Computed values

SnCd2GeP4 (103) (I-4, tetragonal)
functional: r2SCAN meta-GGA
surface energy per unit area: 0.75 J/m²

Al4IrPrSi2 (P4/mmm, tetragonal)
functional: r2SCAN meta-GGA
atomic volume: 18.1 Å^3/atom

Sr3WO6 (R-3), (21-34) surface
functional: r2SCAN meta-GGA
ionization potential (IP): 3.94 eV

Al3Ga28LuO48 (P1, triclinic)
functional: r²SCANh
atomic volume: 10.4 Å^3/atom

AlGaCu2Te4 (I-4, tetragonal), Cu_i defect
functional: the study of a defect in HSE06 (with r²SCAN+rVV10's lattice and size correction)
depth of the defect donor level from the conduction band edge (HSE06 hybrid functional): 0.72 eV
defect acceptor ionization energy EA − EV calculated with HSE06: 0.97 eV
min(ET − EV, EC − ET) for the deepest defect level in HSE06: 0.72 eV

In3AgLa2 (10-13) (P3m1, trigonal)
functional: r2SCAN meta-GGA
surface energy per unit area: 0.95 J/m²

MoPb31Se32 (I4/mmm, tetragonal)
functional: r²SCAN+rVV10
remark: the magnetic order is undecided
magnetic moment: 0.06 Bohr magnetons per atom

Ni3KGe2 (P6_3/mmc, hexagonal)
functional: r2SCAN meta-GGA
magnetic moment: 0.00 Bohr magnetons per atom

delta′-Ti2N
functional: r2SCAN meta-GGA
r2SCAN Ead(OH): -2.28 eV

In2ZnCu2S5 (I-42d, tetragonal), neutral V_Cu defect, Cu-rich
functional: r²SCAN+rVV10
defect formation energy: 0.78 eV

NaVO2 (R-3m)
functional: r2SCAN meta-GGA
energy of the lowest non-ferromagnetic order relative to the ferromagnetic state: -50 meV per magnetic atom

CsTl3Se2 (C2/m)
functional: r2SCAN meta-GGA
atomic volume: 36.5 Å^3/atom

wurtzite-stannite CdCu2SiSe4
functional: r²SCAN+rVV10
magnetic moment: 0.00 Bohr magnetons per atom

Ge2SiO6 (Ibam, orthorhombic)
functional: r²SCAN, quasi-harmonic to first order
r²SCAN orientation-averaged coefficient of linear thermal expansion at 300 K: 1.0 10⁻⁶/K
mean αL (r²SCAN, 300–1000 K): 2.6 10⁻⁶/K
r2SCAN Grüneisen parameter γ at 300 K: 0.05
thermal pressure coefficient αK_T at 300 K calculated with r²SCAN: 0.09 MPa/K

Hf2Ge (I4/mcm, tetragonal), ion: Hf, by: vacancy, directions: 1
functional: a search for hops corrected in HSE06 (with a learned potential, which alone relaxed some or all structures)
Hf vacancy migration barrier along the lowest-energy path (HSE06): 1.99 eV

Zn5Ca (P6/mmm, hexagonal)
functional: r²SCAN+rVV10
crystallographic density Dx: 6.05 g/cm3
signed distance to the hull of all other phases (positive above): -19 meV/atom
cohesive energy: 2.03 eV/atom
DOS(EF): 0.30 per eV per atom

Ti8PbCa3F40 (Cm, monoclinic)
functional: PBE0
ε(0): 9.2

Pt8Sr8Te8SO47 (P1, triclinic)
functional: r²SCANh
formation energy from the elements: -1.53 eV/atom

ε-V4Ag2O11 (C2/m, monoclinic), neutral Vac_O defect
functional: r²SCAN+rVV10
remark: unsure
net magnetic moment of the vacancy supercell relative to the pristine supercell: 0.00 μB

Al2CdO4 (R3m, rhombohedral)
functional: r2SCAN meta-GGA
computed band gap: 2.99 eV

SnNiSc (P-62m, hexagonal)
functional: r2SCAN meta-GGA
formation energy from the elements: -0.65 eV/atom

orthorhombic MgSiN2 (010)
functional: r2SCAN meta-GGA
surface energy per unit area: 2.16 J/m²

Sc3BO6 (Cmc2_1, orthorhombic)
functional: r²SCAN+rVV10
crystallographic density Dx: 4.01 g/cm3
signed distance to the hull of all other phases (positive above): 47 meV/atom
cohesive energy: 7.18 eV/atom

Sc3CO2 (103) (Immm, orthorhombic)
functional: r2SCAN meta-GGA
work function φ: 1.86 eV

AgDySi (P-62m, hexagonal)
functional: r2SCAN meta-GGA
formation energy from the elements: -0.65 eV/atom

IrMoTi2 (111) (Fm-3m, cubic)
functional: r²SCAN+rVV10
work function φ: 3.74 eV

Y2O4 (C2/m, monoclinic)
functional: G0W0 from r²SCAN
computed direct–fundamental quasiparticle gap difference (G₀W₀, electron–hole interaction neglected): 0.13 eV

pyrochlore Sc2Si2O7 (Fd-3m, cubic)
functional: r²SCAN, harmonic
minimum optical phonon frequency at q = 0 (r2SCAN, imaginary given as negative): -27 cm⁻¹
highest Γ-point phonon frequency without LO-TO splitting (r2SCAN): 879 cm⁻¹
lowest wavenumber of the cell-doubling phonons calculated with r2SCAN (negative if imaginary): -32 cm⁻¹
frequency of the leading phonon instability in r²SCAN (negative, 0 if no mode is unstable): -32 cm⁻¹
maximum phonon frequency (r2SCAN): 938 cm⁻¹

SnPb7Te8 (100) (Fm-3m, cubic)
functional: HSE06, as a correction to r²SCAN+rVV10
HSE06 ionization potential: 4.30 eV
electron affinity χ of the lowest-energy surface calculated with HSE06: 3.57 eV

Co4Fe3Ge (112) (P4/mmm, tetragonal)
functional: r2SCAN meta-GGA
oxygen adsorption energy calculated with the r²SCAN functional: -0.888 eV

Al7Ga8Ag16SbTe32 (I-4, tetragonal)
functional: DFT (PBEsol)
magnetic moment: 0.00 Bohr magnetons per atom

Sc3C4 (P4/mnc, tetragonal), F_i defect
functional: r2SCAN meta-GGA
remark: with one C atom pushed out of its site
volume occupied by a single inserted F atom: 8.3 Å^3